Simulation summary

[ωB97M-V//ωB97X-D3(BJ)] gaseous BHI, name: hydridoiodoboron: contribution of boron 2p atomic orbitals to the molecular orbital that loses an electron on vertical ionization = 48 %, contribution of iodine 5p atomic orbitals to the molecular orbital that loses an electron on vertical ionization = 23 %, contribution of boron 2s atomic orbitals to the molecular orbital that loses an electron on vertical ionization = 17 %, ionized-orbital character not attributable to occupied free-atom shells (vertical ionization) = 9 %, rms radius of the hole orbital for vertical ionization = 1.7 Å
[ωB97M-V//ωB97X-D3(BJ)] gaseous BH(NMe2), name: (dimethylamido)hydridoboron: contribution of boron 2p atomic orbitals to the molecular orbital that loses an electron on vertical ionization = 65 %, contribution of boron 2s atomic orbitals to the molecular orbital that loses an electron on vertical ionization = 18 %, contribution of hydrogen 1s atomic orbitals to the molecular orbital that loses an electron on vertical ionization = 5 %, ionized-orbital character not attributable to occupied free-atom shells (vertical ionization) = 6 %, rms radius of the hole orbital for vertical ionization = 1.4 Å
[ωB97M-V//ωB97X-D3(BJ)] gaseous BMe(NEtMe), name: (ethylmethylamido)(methyl)boron: contribution of boron 2p atomic orbitals to the molecular orbital that loses an electron on vertical ionization = 57 %, contribution of boron 2s atomic orbitals to the molecular orbital that loses an electron on vertical ionization = 18 %, contribution of carbon 2p atomic orbitals to the molecular orbital that loses an electron on vertical ionization = 7 %, contribution of hydrogen 1s atomic orbitals to the molecular orbital that loses an electron on vertical ionization = 7 %, ionized-orbital character not attributable to occupied free-atom shells (vertical ionization) = 6 %, rms radius of the hole orbital for vertical ionization = 1.6 Å